First-principles data

We ran DFT (PBE) on ordered Sn0.25Si0.25Ge0.5 (space group R3m) (ε_biax = +3% in the (0001) plane) and found that its cell volume per atom is 27.1 A^3/atom.

When TaW3 (space group Fm-3m) is calculated with PET-OMat-S (machine-learned potential), the cell volume per atom is 16.6 A^3/atom.

We ran rev-vdW-DF2 on Sc2Ge2Te5 (space group P-3m1) (+1% uniaxial strain parallel to [1-100]) and found that its strain-induced change in total energy is 0.557 meV/atom and its σ_uniaxial (tensile > 0) is 0.654 GPa.

We ran PET-MAD-S 1.6 (machine-learned potential) on NbCrN (space group P4/nmm) (-1% biaxial strain in the (001) plane) and found that its lowest zone-center optical phonon frequency (negative if imaginary) is 140.3 cm⁻¹.

When Ga2NP (space group Cm) is calculated with DFT (PBEsol), the formation energy is -0.34 eV/atom.

When Ge2S3Se (space group P3m1) is calculated with r2SCAN+rVV10 (remark: doubtful: it includes the strain energy of another functional's geometry), the formation energy is -0.28 eV/atom.

When ordered Cd0.8Zn0.2S0.6Se0.4 (space group R3m) (ε_biax = +0.8% in the (0001) plane) is calculated with DFT (r2SCAN), the cell volume per atom is 25.8 A^3/atom.

We ran DFT (PBE) on SnSi3 (space group R3m) and found that its formation energy is 0.16 eV/atom.

When B2 cesium bromide is calculated with vdW-DF-C09, the cell volume per atom is 36.0 A^3/atom.

When GeTiO3 (space group P4mm) is calculated with DFT (PBEsol), the cell volume per atom is 12.3 A^3/atom.

When Pt2CoNi2Al5 (space group C2/m) (+1.6% uniaxial strain parallel to [010]) is calculated with DFT (PBEsol), the DOS within ~0.2 eV of E_F is 0.431 states/eV per atom, the strain-induced change in total energy is 1.668 meV/atom and the σ_uniaxial (tensile > 0) is 2.662 GPa.

We ran DFT (PBEsol) on Y2OSe2 (space group Pnma) and found that its harmonic mean of the directional hole effective masses is 0.643 m_0.